DFT results

1. NaCl-type TmAs(110), d_slab = 6.1 Å: PBEsol spin polarization near E_F -83.62 %, largest local spin magnetic moment μ_spin 1.535 μ_B
2. FeNiSnO4 (iron nickel tin oxide) (Imma): optPBE-vdW spin polarization near E_F -43.95 %, largest local spin magnetic moment μ_spin 3.402 μ_B
3. intermetallic HfPtNi4 (F-43m), substitutional cobalt on the platinum site, 1-in-4 replacement: HSE06 spin polarization near E_F -11.26 %, total spin magnetic moment of the cell 8.886 μ_B, largest local spin magnetic moment μ_spin 1.907 μ_B
4. intermetallic Fe2PtPdNi2(110) (P4/mmm), d_slab = 5.6 Å: r²SCAN+rVV10 (remark: doubtful) spin polarization near E_F -69.24 %